Calculated properties

Within r2SCAN+rVV10, the reaction O-H* + HfCp2Me2 → O-Hf(C5H5)Me2* + CpH (HfCp2Me2 = bis(cyclopentadienyl)dimethylhafnium) on amorphous HfO2 with 6.7 OH per nm² (1.19 nm² cell) (remark: one patch of a glass that a learned potential made) is found to have a length of the new Hf-O bond in the product of 1.91 Å. A surface Zn atom (bonded to 5 O; 2.5 Å below the adsorbate-free surface's top heavy atom) beside reacted AlMe3 (split into C2H6Al (on O) and CH3 (on Ga)) on am-InGaZnO4 with a surface OH concentration of 6.9 per nm² (coverage = 0.86/nm2) was studied in PBEsol ΔSCF on r2SCAN+rVV10 geometries (remark: its lab check passed, but had no case like this; one small patch, and a learned potential made the glass; the surface is metastable, as it has a lower form; its calibration, in a metal, may not carry over; other products may be lower), where its binding energy E_b of the zinc 2p3/2 level with respect to the vacuum level of the surface without adsorbates (calibrated to one measured line) equals 1025.78 eV. Within vdW-DF2, 2,2,6,6-tetramethyl-3,5-heptanedione (enol) adsorbed on bare Ru(0001) (molecular adsorption, coverage 0.63 nm⁻²) (remark: the same calculation in r2SCAN+rVV10 missed its lab check) is found to have an electronic adsorption energy ΔE_ads, exothermic negative of -0.65 eV. Within r2SCAN+rVV10//rev-vdW-DF2, the reaction CH3OH* → CH2OH* + H* on Co/Si-terminated CoSi2(110) (remark: the same calculation in rev-vdW-DF2 missed its lab check) is found to have an activation barrier relative to the adsorbed reactant of 1.10 eV and a transition-state energy relative to the gas-phase reactant of 0.32 eV.